{"formula": "tetragonal TaCo₂Al₅", "sg": "I4/mmm, no. 139", "case": "(1 1 6) facet, spin-restricted", "xc": "r2SCAN", "γ_surf [J/m^2]": 2.12}
{"formula": "spinel Y2CdSe4", "sg": "Fd-3m", "case": "(111) surface", "xc": "r²SCAN+rVV10", "γ_surf [J/m^2]": 0.75}